DFT results

Sr2YSbO6 (R-3), (10-14) face, O-terminated, with O and Sr2YSbO2 beneath, from the bulk band edges by HSE06 hybrid DFT -> E_vac − E_VBM 7.2 eV
stannite CuZn2InS4 (I-42m), (110) surface, ending in S over 2 Zn, from the bulk band edges by HSE06 hybrid DFT -> E_vac − E_VBM 6.2 eV
TaON (C2/m), C on N's site, site 4i at 0.26 0 0.15 by r2SCAN with HSE06 band edges (remark: further charges may be stable) -> no-phonon line energy for electron trapping by the defect in charge state 0 2.20 eV, E_rel (e⁻ capture at q = 0) 0.64 eV, mean phonon energy Eph for capture of an electron by the 0 charge state 60 meV, Huang–Rhys factor S (lower bound, electron capture, q = 0) 10.5, classical electron capture barrier ΔEb (initial charge 0) 0.96 eV, emission maximum assuming radiative electron capture by a center of charge 0 1.57 eV
TiGeSi (C2/c), dilute As impurity by r2SCAN meta-GGA (remark: it replaces Si) -> dissolution enthalpy under solute-saturated conditions 0.28 eV, relaxation volume ΔV_rel 2.3 Å³ per solute atom
cubic In2O3, Si–Mg defect pair (Si_In–Mg_In) by HSE06 hybrid DFT -> total magnetic moment in charge state +1 1 Bohr magnetons, total magnetic moment in charge state 0 0 Bohr magnetons
Sr2Zn4AlSi3 (P-4m2), (1 0 0) face, SrZn2AlSi-terminated, with SrZn2Si2 beneath and, on the other side, SrZn2Si2-terminated, with SrZn2AlSi beneath by r2SCAN meta-GGA -> surface energy averaged over both terminations 0.91 J/m², mean direction-averaged surface stress (tensile positive) 1.5 N/m
Bi2Se2S (R3m), S vacancy (V_S) by r2SCAN+rVV10 with HSE06 band edges (remark: further charges may be stable) -> no-phonon line energy for hole trapping by the defect in charge state 0 0.79 eV, Franck-Condon shift dFC for capture of a hole by a center of charge 0 0.34 eV, mean phonon energy of the q → q + 1 hole-capture transition with q = 0 12 meV, lower limit on the Huang–Rhys factor for hole capture by a center of charge 0 29.4, crossing-point barrier for nonradiative multiphonon hole capture by the center in charge state 0 0.15 eV, PL peak position for radiative hole capture by the 0 charge state 0.45 eV
Nb2VC2 (C2/m), (010) surface, ending in Nb2VC2 over Nb2VC2 by r2SCAN meta-GGA -> surface relaxation Δz of the outer Nb atoms (relative to the slab center, outward positive) -0.12 angstrom, surface relaxation Δz of the outer C atoms (relative to the slab center, outward positive) 0.09 angstrom, surface relaxation Δz of the outer V atoms (relative to the slab center, outward positive) -0.13 angstrom
baddeleyite-type TiO2, Ga replacing Ti (Ga_Ti), growth conditions giving the lowest defect formation energy by r2SCAN with HSE06 band edges -> midgap formation energy 0.97 eV
Nb5N6 (P63/mcm), dilute Te impurity by r2SCAN meta-GGA (remark: it replaces Nb; with a chemical potential of -1.92 eV for the replaced atom) -> heat of solution with respect to the pure elemental solute 5.39 eV
BaZnF4 (Cmc21), (0 1 0) face, F-terminated, with F and Ba beneath by r2SCAN meta-GGA -> computed Eg(surface) 5.44 eV
La3Y2Mg3 (Immm), (0 0 1) face, Mg-terminated, with La beneath by r2SCAN meta-GGA -> E_vac − EF 3.3 eV